r2SCAN predicts that Cr$_{2}$O$_{8}$SbW [P2, #3] has a volume of 11 Å³ per atom.
r2SCAN predicts that Sr2CmTaO6 [Pc] (remark: the magnetic order is undecided) has a largest atomic moment of 6.32 μB, a magnetisation of 0.55 T and a lead of parallel spins over the best other order of 0.0 meV per magnetic atom.